First-principles data

Ag₂SiS₃ (space group P2₁/c, no. 14), (100) surface, Ag-terminated, with S beneath; r2SCAN; displacement of surface silver atoms away from the middle of the slab: -1.12 Å
orthorhombic NiGe, (011) surface, Ge-terminated, with Ni beneath; r2SCAN; displacement of surface germanium atoms away from the middle of the slab: -0.08 Å
Sr₂CeO₄ (space group Pbam, no. 55), (010) surface, O-terminated, with Sr beneath; r2SCAN; specific surface energy: 0.97 J m-2
Hg₂SnS₂Br₂ (space group P2₁/c, no. 14), (100) surface, Br-terminated, with SnS beneath, from the bulk band edges; HSE06; conduction band minimum below the vacuum level: 3.47 eV
beta-Li₃TaO₄, (110) surface, Li₂O₂-terminated, with Li beneath, from the bulk band edges; HSE06; conduction band minimum below the vacuum level: 0.73 eV
orthorhombic Zr₂WO₄(PO₄)₂, interstitial H atom (Hᵢ); r2SCAN with HSE06 band edges; number of singly occupied orbitals in the +1 charge state: 0.00; number of singly occupied orbitals in the 0 charge state: 1; number of singly occupied orbitals in the -1 charge state: 0.00
Ag₂CdSiSe₃S (space group Cm, no. 8), N-for-S substitution (N_S), at the defect's most favorable μ limit; r2SCAN+rVV10 with HSE06 band edges; E_form (E_F at midgap): 2.52 eV
La₁₀Se₁₉ (space group P4₂/n, no. 86), As-for-Se substitution (As_Se), 8g position, fractional coordinates 0.07, 0.61, 0.75, growth environment where the defect forms most readily; r2SCAN+rVV10 with HSE06 band edges (remark: further charges may be stable); defect formation energy at the valence band maximum (q = +1): 0.07 eV; defect formation energy at the valence band maximum (q = -1): 0.67 eV